First-principles data

compound, system, theory, remark, result
hydroxylated m-ZrO2(-111) slab carrying 4.5 bridging OH per nm², "reaction O-H* + Hf(NMe2)4 → O-Hf(NMe2)3* + HNMe2 (Hf(NMe2)4 = tetrakis(dimethylamido)hafnium) at a full inhibitor layer of aniline (bound by aniline + OH* → C6H6N* + H2O; 2.3 per nm²), 1.33 nm² cell", r²SCAN+rVV10, not checked against measurements; the top may be a constrained point on the way into the layer, "ETS relative to the separated reactants -0.63 eV; change in transition-state energy on inhibition, inhibited minus uninhibited, most favourable site on each surface 1.85 eV"
"methylated amorphous SiO2 as a model for SiOCH, with 2.8 Si–CH3 nm⁻² and 1.4 OH nm⁻²", "reaction O-[C5H10F3Si]* + Ru(EtCp)2 → O-Ru(EtCp)* + [C5H10F3Si]EtCp (Ru(EtCp)2 = bis(ethylcyclopentadienyl)ruthenium) at a full inhibitor layer of (dimethylamino)dimethyl(3,3,3-trifluoropropyl)silane (bound by SiMe2(C2H4CF3)(NMe2) + H* → SiC5H10F3* + C2H7N; 0.7 per nm²), 1.45 nm² cell", HSE06-D3(BJ)//r²SCAN+rVV10, "not checked against measurements; a higher saddle may lie on the way; from a constrained structure, not a true saddle; one patch of a glass that a learned potential made; the slab may have a lower form", ETS relative to the separated reactants 2.73 eV; activation barrier relative to the adsorbed state 3.53 eV
bare W(110), "reaction Mo(NtBu)2(NMe2)2 → Mo(NtBu)(NMe2)2* + NtBu* (Mo(NtBu)2(NMe2)2 = bis(tert-butylimido)bis(dimethylamido)molybdenum) at a full inhibitor layer of bis(dimethylamino)dimethylsilane (bound by SiMe2(NMe2)2 → SiC4H12N* + C2H6N*; 1.3 per nm²), 1.48 nm² cell", rev-vdW-DF2//r²SCAN+rVV10, "not checked against measurements; from a constrained structure, not a true saddle; the inhibitors move aside, over an unknown barrier", "ETS relative to the separated reactants 4.56 eV; activation barrier relative to the adsorbed state 5.21 eV; change in transition-state energy on inhibition, inhibited minus uninhibited, most favourable site on each surface 9.01 eV"
clean (0001) surface of ruthenium, "reaction MoCl5 → MoCl4* + Cl* at a full inhibitor layer of 3-hexyne (bound by hexyne → C6H9* + ½ H2; 3.2 per nm²), less one molecule per cell,, 1.57 nm² cell", r²SCAN+rVV10, not checked against measurements; an unconfirmed saddle, "ETS relative to the separated reactants -2.25 eV; activation barrier relative to the adsorbed state 0.53 eV; change in transition-state energy on inhibition, inhibited minus uninhibited, most favourable site on each surface 3.57 eV"